AgRu3 [I4/mmm] by r2SCAN meta-GGA → DOS near EF (about ±0.2 eV) 1.252 states/eV per atom, average Fermi velocity 3.823 10⁵ m/s
titanium tungsten nitride (TiWN) [P4/nmm] by DFT (PBEsol) → DOS near EF (about ±0.2 eV) 0.801 states/eV per atom, G_VRH 110.3 GPa, polycrystalline Young's modulus (Hill) 289.4 GPa, second-order elastic constant C11 450.8 GPa, second-order elastic constant C12 228.5 GPa, second-order elastic constant C13 163.2 GPa
AgZn2 intermetallic [I4/mcm] by DFT (PBEsol) → DOS near EF (about ±0.2 eV) 0.291 states/eV per atom
D022 titanium trialuminide by vdW-DF-cx → DOS near EF (about ±0.2 eV) 0.430 states/eV per atom, average Fermi velocity 4.730 10⁵ m/s
dibarium nitride (Ba2N) [R-3m], at 0.5 gigapascals by r²SCAN+rVV10 → DOS near EF (about ±0.2 eV) 0.552 states/eV per atom, average Fermi velocity 3.021 10⁵ m/s
hafnium titanium nitride (HfTiN2) [P-6m2] by DFT (PBEsol) → DOS near EF (about ±0.2 eV) 0.264 states/eV per atom, average Fermi velocity 5.128 10⁵ m/s, G_VRH 160.8 GPa, polycrystalline Young's modulus (Hill) 404.9 GPa, second-order elastic constant C11 544.7 GPa, second-order elastic constant C12 155.9 GPa
Cu3Au-type Ag3Au, at the lattice parameters of Ag3In by r²SCAN+D3(BJ) → DOS near EF (about ±0.2 eV) 0.270 states/eV per atom, average Fermi velocity 10.70 10⁵ m/s
hexagonal close-packed osmium, at 6 gigapascals by DFT (PBE) → DOS near EF (about ±0.2 eV) 0.589 states/eV per atom, average Fermi velocity 7.817 10⁵ m/s, direction-averaged ωp 8.476 eV, basal-plane Drude plasma energy ħω_p 7.989 eV, Drude ħω_p (c-axis component) 9.373 eV, ⟨ρλ⟩ (orientational average) 5.532 10⁻¹⁶ Ω m²
LaAgAl2 intermetallic [P4/nmm] by DFT (PBEsol) → DOS near EF (about ±0.2 eV) 0.437 states/eV per atom
Ni3InN [Pm-3m], on the lattice of Ni3CdN by DFT (PBE) → DOS near EF (about ±0.2 eV) 0.345 states/eV per atom, largest atomic spin magnetic moment 0.000 Bohr magnetons
L21 NbRu2Al, at 3 gigapascals by DFT (PBEsol) → DOS near EF (about ±0.2 eV) 0.085 states/eV per atom, G_VRH 130.2 GPa, polycrystalline Young's modulus (Hill) 335.4 GPa, second-order elastic constant C11 449.4 GPa, second-order elastic constant C12 170.8 GPa, second-order elastic constant C44 124.5 GPa
hexagonal vanadium diboride, shear strain of +2.25% between the [0001] and [11-20] directions by r2SCAN meta-GGA → DOS near EF (about ±0.2 eV) 0.380 states/eV per atom, average Fermi velocity 5.105 10⁵ m/s, direction-averaged ωp 6.165 eV, ⟨ρλ⟩ (orientational average) 7.282 10⁻¹⁶ Ω m², strain-induced change in total energy 2.858 meV atom⁻¹, shear stress σs 5.279 GPa
CaSn [Cmcm] by r2SCAN meta-GGA → DOS near EF (about ±0.2 eV) 0.425 states/eV per atom, average Fermi velocity 4.341 10⁵ m/s, direction-averaged ωp 2.828 eV, ⟨ρλ⟩ (orientational average) 33.89 10⁻¹⁶ Ω m²
B2 RuTi [Pm-3m] by r2SCAN meta-GGA → DOS near EF (about ±0.2 eV) 0.234 states/eV per atom, average Fermi velocity 6.995 10⁵ m/s, G_VRH 119.4 GPa, polycrystalline Young's modulus (Hill) 305.4 GPa, second-order elastic constant C11 457.6 GPa, second-order elastic constant C12 116.5 GPa
zirconium tungsten nitride (ZrW3N4) [Pm-3m], at the lattice parameters of ZrTi3N4 by PW91 (remark: doubtful) → DOS near EF (about ±0.2 eV) 0.548 states/eV per atom
AlB2-type hafnium diboride [P6/mmm], at 2.5 gigapascals by DFT (PBE) → DOS near EF (about ±0.2 eV) 0.099 states/eV per atom, direction-averaged ωp 4.750 eV, basal-plane Drude plasma energy ħω_p 4.819 eV, Drude ħω_p (c-axis component) 4.608 eV, ⟨ρλ⟩ (orientational average) 21.43 10⁻¹⁶ Ω m², resistivity–mean free path product in the basal plane 20.88 10⁻¹⁶ Ω m²
PtCoNiAl3 intermetallic [P4mm] by DFT (PBE) → DOS near EF (about ±0.2 eV) 0.511 states/eV per atom
rhombohedral Sb [R-3m], -2.25% biaxial strain in the (10-10) plane by r2SCAN meta-GGA (remark: doubtful: the k-mesh, or the interpolation on it, may be too coarse) → DOS near EF (about ±0.2 eV) 0.070 states/eV per atom
RuO2 [P42/mnm], +0.5% uniaxial strain along [110] by DFT (PBE) → DOS near EF (about ±0.2 eV) 0.605 states/eV per atom, strain-induced change in total energy 0.286 meV atom⁻¹, σ (uniaxial, tension positive) 2.047 GPa
Sc2PC2 [I4/mmm], at the lattice parameters of Sc2BC2 by DFT (PBE) → DOS near EF (about ±0.2 eV) 0.312 states/eV per atom
Sc3BTl [Pm-3m] by DFT-LDA → DOS near EF (about ±0.2 eV) 1.044 states/eV per atom
MoSi2-type Hf2Cu by r2SCAN meta-GGA → DOS near EF (about ±0.2 eV) 0.456 states/eV per atom, average Fermi velocity 4.137 10⁵ m/s
CsCl-type ruthenium monoaluminide, -2% (001) biaxial strain by DFT (PBE) → DOS near EF (about ±0.2 eV) 0.774 states/eV per atom, average Fermi velocity 5.600 10⁵ m/s, direction-averaged ωp 7.814 eV, basal-plane Drude plasma energy ħω_p 7.801 eV, Drude ħω_p (c-axis component) 7.840 eV, ⟨ρλ⟩ (orientational average) 5.572 10⁻¹⁶ Ω m²
TiNbCo6 intermetallic [P-6m2] by WC → DOS near EF (about ±0.2 eV) 1.086 states/eV per atom
yttrium diboride (YB2) [I4/mmm], at the lattice parameters of YC2 by DFT (PBEsol) → DOS near EF (about ±0.2 eV) 0.441 states/eV per atom, average Fermi velocity 6.175 10⁵ m/s, direction-averaged ωp 6.071 eV, basal-plane Drude plasma energy ħω_p 4.724 eV, Drude ħω_p (c-axis component) 8.119 eV, ⟨ρλ⟩ (orientational average) 9.118 10⁻¹⁶ Ω m²
AuCu [P4/mmm], on the lattice of NiCu by DFT (PBE) → DOS near EF (about ±0.2 eV) 0.206 states/eV per atom, average Fermi velocity 12.77 10⁵ m/s, direction-averaged ωp 8.871 eV, basal-plane Drude plasma energy ħω_p 8.472 eV, Drude ħω_p (c-axis component) 9.621 eV, ⟨ρλ⟩ (orientational average) 8.156 10⁻¹⁶ Ω m²
Ga2Cu intermetallic [P-3m1], at the lattice parameters of Al2Cu by r2SCAN meta-GGA → DOS near EF (about ±0.2 eV) 0.263 states/eV per atom, average Fermi velocity 11.03 10⁵ m/s
BaCu2As2 [I4/mmm] by DFT (PBEsol) → DOS near EF (about ±0.2 eV) 0.448 states/eV per atom
A15 V3Ge [Pm-3n], on the lattice of V3Si by DFT-LDA → DOS near EF (about ±0.2 eV) 1.475 states/eV per atom, largest atomic spin magnetic moment 0.000 Bohr magnetons
ScAg2Al intermetallic [Fm-3m], at the lattice parameters of LiAg2Al by LAK → DOS near EF (about ±0.2 eV) 0.334 states/eV per atom, average Fermi velocity 6.209 10⁵ m/s
yttrium lithium germanide (YLiGe) [P6_3mc] by r2SCAN meta-GGA → DOS near EF (about ±0.2 eV) 0.142 states/eV per atom
anti-NiAs-type niobium(III) nitride, +2.4% biaxial strain in (0001), no Poisson relaxation by DFT (PBE) → DOS near EF (about ±0.2 eV) 0.226 states/eV per atom, average Fermi velocity 4.742 10⁵ m/s